Calculated properties

r2SCAN+rVV10+SOC predicts that Zn_Al (next to 8 Al and 4 Nb) in Ti2NbAl5 [I4/mmm] (1 out of 25) has an energy of substitution of 0.1 eV.
MACE-MPA-0 (machine-learned potential) predicts that Pd_Cu in KNa2Cu3P2 [R-3m] (1 out of 12) has an energy of substitution of -0.5 eV.
r²SCAN predicts that Bi_Pd in Pd2B [Pnnm] (1 out of 16) has an energy of substitution of 2.9 eV.
GGA-PBEsol predicts that Pd_Ir in Y5Ir2 [P-1] (1 out of 8) has an energy of substitution of 0.3 eV.
HSE predicts that Ge_Zn in Ba2ZnO3 [C2/c] (1 out of 4) (remark: doubtful: it includes the strain energy of another functional's geometry) has an energy of substitution of 1.0 eV.
MACE-MPA-0 (machine-learned potential) predicts that S_N (site 2 of 2) in Ga6N2PAs3 [P1] (1 out of 4) has an energy of substitution of -1.3 eV.
HSE predicts that Ag_Pb (site 1 of 2) in Pb3S2Te [C2/c] (1 out of 18) (remark: doubtful) has an energy of substitution of 1.3 eV.
r²SCAN predicts that Y_Sc (6-fold site) in Sc8C3NS3 [R-3m] (1 out of 16) has an energy of substitution of 0.6 eV.
LDA predicts that As_P (site 4 of 4) in In2GaP3 [Pmm2] (1 out of 12) (remark: doubtful: it includes the strain energy of another functional's geometry) has an energy of substitution of 0.1 eV.
r2SCAN+rVV10 gives Ga substituting for Ge in LaMnGe [P4/nmm] (1 in 8) (remark: doubtful: it includes the strain energy of another functional's geometry) an energy of substitution of 0.6 eV.
r²SCAN predicts that Pd_Cu (site 1 of 2) in Cu6InGa [P-6m2] (1 out of 36) has an energy of substitution of -0.8 eV.
rev-vdW-DF2 predicts that Sb_Se (site 3 of 4) in Ti2WMoSe8 [Imm2] (1 out of 16) (remark: doubtful: it includes the strain energy of another functional's geometry) has an energy of substitution of 1.7 eV.
GGA-PBEsol predicts that Cd substituting for Ti in Ti3Al [P63/mmc] (1 in 18) has an energy of substitution of 0.7 eV.
r²SCAN gives Ti_Nb in NbMo3 [P4/mmm] (1 out of 8) an energy of substitution of -0.2 eV.
OFR2 gives Sb_Te (site 6 of 6) in HfMo3Se2Te6 [P3m1] (1 out of 24) (remark: doubtful: it includes the strain energy of another functional's geometry) an energy of substitution of 1.0 eV.
WC predicts that In_Ta (11-fold site) in Ta5Si3 [Fmmm] (1 out of 20) (remark: doubtful: it includes the strain energy of another functional's geometry) has an energy of substitution of 2.9 eV.
PET-OMat-S (machine-learned potential) predicts that Mn_Ge in Hf2Ge [I4/mcm] (1 out of 8) has an energy of substitution of 2.1 eV.
HSE gives La_Ba (11-fold site) in Ba2SrIn [P1] (1 out of 16) an energy of substitution of 0.3 eV.
GGA-PBEsol predicts that Rb substituting for K (next to 7 K and 4 P) in K5AuP2 [P63/mmc] (1 in 30) has an energy of substitution of 0.1 eV.
PET-OMat-S (machine-learned potential) gives Er substituting for Al (site 2 of 5) in Ga3Al5N7P [P3m1] (1 in 15) an energy of substitution of 0.0 eV.
r²SCAN gives Sn_Ga in Y3Pd4Ga4 [C2/m] (1 out of 12) an energy of substitution of 0.3 eV.
r²SCAN predicts that P substituting for N (site 2 of 2) in Zr8Al4CN3 [P-3m1] (1 in 9) has an energy of substitution of 2.1 eV.
HSE gives Cd substituting for Ga in Ba2InGaO5 [Ima2] (1 in 4) (remark: doubtful: it includes the strain energy of another functional's geometry) an energy of substitution of 5.0 eV.
r²SCAN predicts that S_Te (site 3 of 4) in Hg2Zn3SeTe4 [Cm] (1 out of 12) has an energy of substitution of -0.2 eV.